DFT results

Formula & Symmetry & System & Method & Remark & Result & experimental value \\
\hline
ScF3(100) at its fivefold site & - & ligand transfer F* + AlCl(CH3)2 → CH3* + AlFCl(CH3), which hands CH3 to a top Sc atom (originally bonded to 5 F), 1.62 nm² cell & ωB97M-V//r2SCAN+rVV10 & r2SCAN+rVV10 missed its lab check on barriers; a higher saddle may lie on the way; a lower path may exist; the barrier may be largely the molecule's release from another site & activation barrier (from the adsorbed state) 0.71 eV; transition-state energy (relative to the separated reactants) -1.62 eV; reverse barrier (from the adsorbed products) 0.21 eV & - \\
step from cyclo[CCCH₂CHCHCCH₂CH]* and O* (initial state) to cyclo[CCCH₂CHCHCCHCH]* and OH* (final state) on the Rh(111) facet & - & - & harmonic transition-state theory on r2SCAN+rVV10//rev-vdW-DF2 & the same calculation in rev-vdW-DF2 missed its lab check on barriers; the slab's lower magnetic state isn't used & log10 of the forward rate constant in s⁻¹ (200 °C, per site at unit coverages) 1.6; log10 of the forward rate constant in s⁻¹ (300 °C, per site at unit coverages) 3.7; log10 of the forward rate constant in s⁻¹ (400 °C, per site at unit coverages) 5.2; log10 of the backward rate constant in s⁻¹ (300 °C, per site at unit coverages) 2.0 & - \\
peroxide defect formed by hole self-trapping (charge state +2) in amorphous In-Ga-Zn-O (In:Ga:Zn = 4:2:3) & - & within a few angstroms of one oxygen site at the valence band top, originally bonded to zinc at 1.90 Å and indium at 2.04 and 2.17 Å, Fermi level at the conduction band bottom, relative to the film without the defect & r2SCAN & a learned potential made the glass; not checked against measurements, and a related check on crystals missed; one site in one model & formation energy (charge +2) 1.91 eV & - \\
clean W(110) surface & - & reaction Hf(NMe2)4 → C8H23HfN4* + H* (by C-H scission; Hf(NMe2)4 = tetrakis(dimethylamido)hafnium) at a full inhibitor layer of butylamine (bound by BuNH2 → C4H10N* + ½ H2; 6.1 per nm²), less one molecule per cell,, A = 1.48 nm², P = 10 Pa & transition-state theory on optB88-vdW//r2SCAN+rVV10 & not checked against measurements; from a constrained structure, not a true saddle; with estimated vibrations & Arrhenius activation energy of the reaction from the adsorbed state (250 °C) 5.24 eV; log10 of the rate constant of the reaction from the adsorbed state in s⁻¹ (250 °C) -42.0; log10 of the reaction probability per collision (250 °C) -54.2 & - \\
α-AlF3(01-12) with one added AlF3 unit & - & ligand transfer F* + TiCl4 → Cl* + TiFCl3, which hands Cl to the added Al atom (originally bonded to 5 F), 1.92 nm² cell & RPBE//r2SCAN+rVV10 & r2SCAN+rVV10 missed its lab check on barriers; a higher saddle may lie on the way; a lower path may exist; the barrier may be largely the molecule's release from another site & activation barrier (from the adsorbed state) 0.65 eV; transition-state energy (relative to the separated reactants) 0.69 eV; reverse barrier (from the adsorbed products) 1.05 eV; overall barrier (largest rise from any state to a later one, desorption included) 0.69 eV & - \\
cubic GaAs & - & Cuᵢ, [defect] = 1×10²⁰ cm⁻³, q = +1, ignoring scattering from mobile carriers & r2SCAN + T-matrix and Boltzmann transport & this method missed its lab check on dopants that give free carriers; the defect's scattering is probably a little low; rough, as an atom is too loosely held to be harmonic & reduction of the lattice thermal conductivity at 300 K 36 %; added thermal resistivity at 300 K 13 m K/kW & - \\
the reaction ring-C6* → chain-C6* on Co/Si-terminated CoSi(100) & - & chain-C6: a chain of bare carbon atoms, ring-C6: a ring of bare carbon atoms & optB88-vdW//rev-vdW-DF2 & the same calculation in rev-vdW-DF2 missed its lab check; the surface itself rearranges; the barrier may be too low, as DFT didn't follow the whole path & activation barrier from the adsorbed reactant 0.59 eV & - \\
a-Al₂O₃ slab with 7.2 surface OH per nm² & - & reaction [C6H5S]* + MoCl5 → Cl* + [C6H5S]MoCl4 at a full inhibitor layer of benzenethiol (bound by PhSH + OH* → C6H5S* + H2O; 2.7 per nm²), simulation cell cross-section 1.11 nm² & r2SCAN+rVV10 & not checked against measurements; a higher saddle may lie on the way; a lower path may exist; one patch of a glass that a learned potential made; the slab has a lower form; the top may be a constrained point on the way into the layer & transition-state energy (relative to the separated reactants) -0.60 eV & - \\
(0001)-oriented β-Si₃N₄ covered by OH and NH species at respective areal densities of 6.0 and 6.0 per nm² & - & etch step (*N)2(*NH)Si(OH) + HCl(g) → (*N)2(*NH)SiCl + H2O(g) (HCl replacing OH), supercell cross-section 1.50 nm² & HSE06-D3(BJ)//r2SCAN+rVV10 & not checked against measurements; the surface is metastable, as it has a lower form & adsorption energy before reaction (negative if bound) -0.36 eV; reaction energy (from the separated reactants to the separated products) 0.22 eV; reaction energy (from the separated reactants to the adsorbed products, before desorption) -0.20 eV; desorption energy of the gaseous product 0.42 eV & - \\
Ga-doped polar orthorhombic Hf₀.₅Zr₀.₅O₂ (Pca2₁) with Ga on 6.25% of cation sites and charge-compensating vacancies on 1.56% of O sites & - & cell relaxed to zero stress, single Hf₁₅Zr₁₅Ga₂O₆₃ SQS, all units switched together through Pbcm, oxygen penetrating the cation planes & r2SCAN & the same calculation in r2SCAN+rVV10 missed its lab check; real films switch at far lower fields & intrinsic coercive field from the path's steepest slope (forward) 17.1 MV/cm; intrinsic coercive field from the path's steepest slope (backward) 15.3 MV/cm & - \\
Al₀.₇₅Sc₀.₂₅N with dual cation substitution by Ca (4.17%) and Zr (4.17%) in the layered-hexagonal (h-BN-type) phase, layers held planar & - & zero external stress, random alloy modelled by one Al₃₂Sc₁₂Zr₂Ca₂N₄₈ SQS & r2SCAN+rVV10 & - & effective coordination number of Al 4.5; mean bond length of Al 1.974 Å; effective coordination number of Zr 4.8; mean bond length of Zr 2.099 Å; effective coordination number of Sc 4.8; mean bond length of Sc 2.115 Å & - \\
pristine RuAl(110) & - & surface Ru atom (bonded to 6 Al and 4 Ru, and to F of the adsorbate; level with the adsorbate-free surface's top heavy atom) beside intact adsorbed MoF6, coverage = 1.00/nm2 & r2SCAN ΔSCF on r2SCAN+rVV10 geometries & its lab check passed, but had no case like this; partly dissociated, with a bond stretched by over 18%; its calibration, in a metal, may not carry over; at best metastable, as a reacted form is lower & core-level Ru 3d5/2 binding energy (from the Fermi level, calibrated to one measured line) 278.61 eV & - \\
a bilayer of α-In2Se3 (fourfold side up) on α-In2Se3 (fourfold side down) sliding from AbBcA BaCcB to AbBcA CbAaC stacking & - & at -2% biaxial strain, sites lettered from the bottom, anions in capitals & r2SCAN+rVV10 & not checked against measurements; a layer's own planes slip at some shifts, so it may keep its form only by symmetry; a change to the β form may be easier than sliding & sliding barrier 18.98 meV per unit cell; sliding barrier per area 1.407 meV/Å² & - \\
α-cristobalite SiO2(101) with 4.9 single silanols per nm² & - & reaction O-Co(C5H5)* + H2O + H2O → O-Co(OH)* + CpH + H2O (co-reactant's ligand exchange; following O-H* + CoCp2 → O-Co(C5H5)* + CpH; the grafted Co is bonded to one O and one OH of the surface), 1.63 nm² cell & r2SCAN+rVV10 & this method missed its lab check on barriers; a spin crossing wasn't calculated; the reference surface isn't in its lowest form; the reference surface relaxed to a lower form & activation barrier (from the adsorbed state) 1.28 eV; transition-state energy (relative to the separated reactants) -0.30 eV; reverse barrier (from the adsorbed products) 0.84 eV; overall barrier (largest rise from any state to a later one, desorption included) 2.13 eV & - \\
MoSi₂ & I4/mmm & (101) surface, outer planes as cut: Mo/Si/Si/Mo at depths of 0.0/1.0/2.0/3.0 Å, axes: 3.2 × 3.2 × 7.9 Å & optB88-vdW//rev-vdW-DF2 & not checked against measurements & work function 3.90 eV & MoSi2 (I4/mmm): work function = 4.5 eV \\
reaction 3 Rh(acac)(CO)2(g) + 4 SiH4(g) → Rh3Si4(s) + 3 CH3CCH(g) + 3 CH2CO(g) + 6 CO(g) + 13/2 H2(g) + 3 H2O(g) & - & acac: acetylacetonate & ωB97M-V with measured sublimation enthalpies and rev-vdW-DF2's formation energy of the solid & this method missed its lab check & reaction enthalpy at 298 K 3.38 eV & - \\
gas-phase MoCl₅⁺ production via e⁻ + MoCl₅(AsH₃) → MoCl₅⁺ + AsH₃ + 2e⁻ & - & - & ωB97M-V//ωB97X-D3(BJ) & not checked against measurements & thermochemical threshold energy at 0 K 9.88 eV & - \\
single Si vacancy at the Si-terminated OsSi(111) surface (CsCl type) & - & lowest-energy termination, no surface reconstruction & PBEsol + transition-state theory with r2SCAN vibrations & the same calculation in r2SCAN missed its lab check on pure metals' adatoms; this ideal face wouldn't be stable in equilibrium & log10 of the defect's own diffusion coefficient in cm²/s at 300 °C -6.0; log10 of the surface mass-transport diffusivity δD in cm³/s at 100 °C (stoichiometric crystal) -41.6; log10 of the surface mass-transport diffusivity δD in cm³/s at 300 °C (stoichiometric crystal) -30.3; log10 of the surface mass-transport diffusivity δD in cm³/s at 400 °C (stoichiometric crystal) -27.2 & - \\
non-crystalline Ga-Zn oxide of metal composition Ga:Zn = 1:2 & - & Zn atom (neighbours O at 1.85, 1.87 and 1.99 Å; nearest metal Zn at 3.08 Å; 4.14 Å from the defect) at an O vacancy (charge +1; the missing O was bonded to 4 Zn; nearest metals Zn at 1.8 Å, Zn at 2.2 Å, Zn at 2.2 Å, Zn at 2.5 Å and Zn at 3.3 Å) & LAK on r2SCAN geometries & not checked against measurements; a learned potential made the glass; it may ionize in a larger cell; the isotropic part lacks core polarization; this form is never the stable one in HSE06 & isotropic ⁶⁷Zn hyperfine coupling 19.2 MHz; principal ⁶⁷Zn hyperfine value (smallest in size) 18.6 MHz; principal ⁶⁷Zn hyperfine value (middle in size) 19.1 MHz; principal ⁶⁷Zn hyperfine value (largest in size) 19.9 MHz & - \\
amorphous 1:1:2 indium-gallium-zinc oxide & - & In atom (neighbours O at 2.09, 2.13, 2.22, 2.22, 2.26 and 2.26 Å; nearest metal Zn at 3.13 Å), undefected host, quenched structure no. 2 & r2SCAN ΔSCF & not checked against measurements; a learned potential made the glass & core-level In 3d binding-energy shift (relative to its element's mean in the defect-free film) -0.28 eV & - \\
bare monoclinic-phase HfO₂ (1̄11) substrate & - & N atom (bonded to 2 H and N, and to Hf of the surface; donating an H bond to O) of intact adsorbed N2H4, coverage = 0.76/nm2 & PBEsol ΔSCF on r2SCAN+rVV10 geometries & not checked against measurements & core-level N 1s binding-energy shift (relative to N bonded to 2 H and N in gaseous N2H4) 0.50 eV & - \\
amorphous 1:3:6 indium-gallium-zinc oxide & - & In atom (bonded to 5 O; 3.81 Å from the defect) at interstitial H (charge +1; as a hydroxyl; nearest metals Zn at 2.4 Å, Ga at 2.4 Å, Ga at 2.5 Å, Ga at 2.5 Å and Zn at 2.6 Å) & r2SCAN & such values missed their lab check, which had only other elements; a learned potential made the glass; includes a lasting rearrangement of the glass & quadrupole coupling C_Q of ¹¹⁵In 167 MHz; field-gradient asymmetry η 0.81 & - \\
gaseous GeMe2(NHMe) & - & name: dimethyl(methylamido)germanium & ωB97M-V//ωB97X-D3(BJ) & not checked against measurements & adiabatic ionization energy 5.76 eV & - \\
Σ35 (513)[11-2] symmetric tilt grain boundary in rock-salt ZrN & - & - & r2SCAN & not checked against measurements & grain boundary energy 2.238 J/m²; excess volume per area 0.52 Å & - \\